compound & case & theory & remark & isotropic ⁷⁵As hyperfine coupling a [MHz] & axial ⁷⁵As hyperfine coupling b (A∥ = a + 2b) [MHz] \\
\hline
zinc-blende gallium(III) arsenide & Sn(Ga)–H(i) center, charge +1, spin 1/2, about C3v symmetry, nucleus: As with 3 Ga at 2.47 Å and 1 Sn at 2.60 Å, 2.6 Å from the atom with the most spin, mean of 3 alike & r²SCAN on HSE06 geometries & this charge is never the stable one; the isotropic part lacks core polarization; in a test radical the isotropic part was over 25% off the all-electron value & 32.5 & 27.4 \\